{"compound": "Ti2N", "space_group": "P42/mnm", "system": "La migration by the vacancy mechanism, on Ti's site, paired with a vacancy of Ti", "method": "r2SCAN", "remark": "not checked against measurements; activation energies built on it missed their lab check", "diffusion barrier along [001] [eV]": 3.55, "upper bound on the barrier to 3D long-range migration, Em [eV]": 4.05, "energy of the highest solute–vacancy exchange transition state above the lowest-energy solute–vacancy pair [eV]": 3.55}
{"compound": "InGaZnO4 in the amorphous state", "system": "Ga atom (with a share of the trapped electrons; neighbours O at 1.86, 1.91 and 1.95 Å; nearest metal Ga at 2.54 Å; 1.65 Å from the defect) at an O vacancy holding one H (charge -1; as H on metal; the missing O was bonded to 1 In and 2 Ga; nearest metals Ga at 1.7 Å, Ga at 1.8 Å, In at 2.4 Å, Zn at 2.8 Å and Zn at 3.2 Å)", "method": "HSE06 on r2SCAN geometries", "remark": "such values missed their lab check; a learned potential made the glass; metals trap two of the electrons, and in HSE06 such forms are almost never as stable as charge +1", "⁷¹Ga quadrupolar coupling constant C_Q [MHz]": -25.0, "electric-field-gradient (EFG) asymmetry η": 0.29}
{"compound": "Se-substituted BP (F-43m, P-site dopant fraction 3.12%, dopant concentration 1.3×10²¹ cm⁻³)", "system": "without spin-orbit coupling, periodic arrangement of neutral dopant atoms, undoped bulk r2SCAN cell dimensions", "method": "TASK on r2SCAN geometries", "remark": "the same calculation in HSE06 missed its lab check", "rigid-band electron optical effective mass of the undoped host at equal carrier density [mₑ]": 0.387, "rigid-band unscreened plasma energy of the pristine host at equal electron density [eV]": 2.19}
{"compound": "β-N4Si3", "system": "Ti_Si-V_N complex, nitrogen site having 3 silicon neighbours, mean distance 1.74 Å, excess of spin-up over spin-down worth 0 μB at charge -1 and 1 μB at charge -2, charge -1 relaxed to a metastable form", "method": "HISS", "remark": "this method missed its lab check", "(-1/-2) double acceptor level above the valence band [eV]": 4.12, "(-1/-2) double acceptor level below the conduction band [eV]": 2.51}
{"compound": "Si(001)-(2×1) with no spectator adsorbates around the reaction site", "system": "reaction F* + H* → HF(g) (recombinative desorption) at facing atoms of two dimer rows (Si-F and Ge-H), lateral cell area of 2.36 nm²", "method": "rev-vdW-DF2//r2SCAN+rVV10", "remark": "r2SCAN+rVV10 missed its lab check on barriers; a bare dimer is flat rather than buckled in some state; a spin crossing wasn't calculated; a state with two lone dangling bonds may have a lower, spin-polarized form", "activation energy [eV]": 2.62, "reverse activation energy from the adsorbed products [eV]": 0.43}
{"compound": "Ge-I", "system": "I_Ge defect, q = +1, no scattering by free electrons or holes", "method": "r2SCAN + T-matrix and Boltzmann transport", "remark": "this method missed its lab check on dopants that give free carriers; rough, as it's largely extrapolated to long waves; rough, as its electronic state depends on the k-points; sensitive to a small gap between the defect's levels", "lattice thermal conductivity κL (300 K, 1e21 defects/cm³) [W/m-K]": 8.87}
{"compound": "reaction NiCp(NO)* → Ni(Cp)* + NO* on Ni-terminated δ-Ni2Si(100) (axes b < a < c) precovered with 22.9 Ni per nm²", "system": "lateral cell area: 1.05 nm²", "method": "r2SCAN+rVV10//rev-vdW-DF2", "remark": "the same calculation in rev-vdW-DF2 missed its lab check on clean surfaces' barriers; may include the slab's own magnetism; the barrier may be too high, as the path starts above the reactants' lowest state; the program warned about an electronic state; only an estimate, as no saddle converged", "Ea from the adsorbed reactant [eV]": 0.64}
{"compound": "hydroxylated monoclinic HfO2(-111), with 2.3 terminal OH and 2.3 bridging OH per nm²", "system": "reaction O-H* + MoCl5 → O-MoCl4* + HCl (first ligand exchange), 1.31 nm² cell", "method": "transition-state theory on RPBE//r2SCAN+rVV10", "remark": "r2SCAN+rVV10 missed its lab check on barriers; a higher saddle may lie on the way; a lower path may exist; other bonds change too", "log k (base 10, s⁻¹) referenced to the adsorbed state, T = 100 °C": -1.0, "log k (base 10, s⁻¹) referenced to the adsorbed state, T = 200 °C": 2.1, "log k (base 10, s⁻¹) referenced to the adsorbed state, T = 300 °C": 4.1, "log k (base 10, s⁻¹) referenced to the adsorbed state, T = 400 °C": 5.5}